Simulation summary

Calculations on Mn2ScSi2 (I4/mmm) with GGA-PBEsol yield a D_calc of 4.964 g/cm^3, an average nearest-neighbour interatomic distance of 2.426 Å, a unit-cell parameter a of 3.727 Å, a unit-cell parameter c of 10.16 Å and a ⟨d_NN⟩ (Sc site, 16-fold coordination) of 3.018 Å.
Calculations on GeSi3 (Cmcm) (biaxially strained by -0.75% in the (001) plane) with GGA-PBEsol yield a calculated smallest direct gap of 0.427 eV.
Calculations on Zn3Pt (P4/mmm) with SCAN+rVV10 yield an enthalpy of formation of -0.27 eV per atom.
Calculations on SnLiKS2 (C2/m) with GGA-PBEsol yield a V/N of 25.9 Å3/atom.
With GGA-PBEsol, we obtain for Nb2LiNaS4 (P-3m1) a hole conductivity effective mass (directional harmonic mean) of 0.610 m_e, an isotropic shear modulus μ (Hill approximation) of 57.61 GPa, a Hill Young's modulus E_H of 141.4 GPa, an elastic constant C11 of 188.6 GPa and an elastic constant C12 of 53.36 GPa.
With HSE, we obtain for LiNa3Cs2AsP (Pm) (remark: without LO-TO splitting) a highest phonon wavenumber at q = 0 (without LO–TO splitting) of 304 cm-1.
With BEEF-vdW, we obtain for RuNi2Nb2Ti (I4/mmm) an enthalpy of formation of -0.28 eV per atom.
With GGA-PBEsol, we obtain for B2NP (P-4m2) (biaxially strained by +2% in the (001) plane) an energy relative to the unstrained structure of 10.09 meV atom⁻¹ and an average in-plane normal stress (+ tensile, − compressive) of 9.306 GPa.